{"compound": "Ba3MnSb2O6", "space_group": "P-3m1", "method": "r²SCAN+U", "Ba c-axis RMS displacement at 298 K [angstrom]": 0.085, "298 K rms displacement ⟨u_⊥c²⟩^(1/2) of barium atoms [angstrom]": 0.093, "Mn c-axis RMS displacement at 298 K [angstrom]": 0.081, "298 K rms displacement ⟨u_⊥c²⟩^(1/2) of manganese atoms [angstrom]": 0.079, "Sb c-axis RMS displacement at 298 K [angstrom]": 0.074, "298 K rms displacement ⟨u_⊥c²⟩^(1/2) of antimony atoms [angstrom]": 0.077}
{"compound": "BaAu2GeS4", "space_group": "I222", "method": "r²SCAN+rVV10 and r²SCAN", "elastic stiffness constant C11 [GPa]": 90.1, "elastic stiffness constant C12 [GPa]": 36.4, "elastic stiffness constant C13 [GPa]": 22.5, "elastic stiffness constant C22 [GPa]": 40.9, "elastic stiffness constant C23 [GPa]": 27.2, "elastic stiffness constant C33 [GPa]": 53.1}
{"compound": "lead titanate (PbTiO3)", "space_group": "P21/m", "system": "300 K", "method": "DFT-r2SCAN", "phonon thermal conductivity [W/m-K]": 2.5, "phonon thermal conductivity of the isotopically pure crystal [W/m-K]": 2.5, "lattice thermal conductivity including grain-boundary scattering (100 nm grains) [W/m-K]": 2.1, "phononic thermal diffusivity [mm²/s]": 1.2, "isochoric heat capacity Cv [MJ/(m³ K)]": 2.15, "anharmonic linewidth/frequency (heat-capacity-weighted, %)": 4.8, "observed": "PbTiO3 (P4mm): thermal conductivity = 2 W/(m K) (single crystal)"}
{"compound": "BaAu2S2", "space_group": "I41/amd", "method": "r²SCAN+rVV10", "compressive thermal stress along a per unit temperature rise in a fixed cell at room temperature [MPa/K]": 1.2, "b-axis thermal pressure coefficient at room temperature [MPa/K]": 1.2, "∂Pc/∂T at constant strain at room temperature [MPa/K]": 0.49}
{"compound": "Ag2CdSnTe3S", "space_group": "Cm", "system": "300 K", "method": "r²SCAN+rVV10", "κph ∥ a [W/m-K]": 0.80, "κL along b [W/m-K]": 0.71, "phonon thermal conductivity parallel to c [W/m-K]": 0.68}
{"compound": "orthorhombic zinc silicon nitride", "method": "DFT-r2SCAN", "mass-specific isochoric heat capacity at 298 K [J/g·K]": 0.516}
{"compound": "SiP2O7", "space_group": "P21/c", "system": "at 600 K", "method": "DFT-r2SCAN", "phonon frequency below which 50% of the heat is carried for a grain size of 100 nm [cm⁻¹]": 149, "phonon frequency below which 90% of the heat is carried for a grain size of 100 nm [cm⁻¹]": 440}
{"compound": "SrBi2ZrO6", "space_group": "R3", "method": "DFT-r2SCAN", "calculated energy gap of the non-polar reference [eV]": 3.10}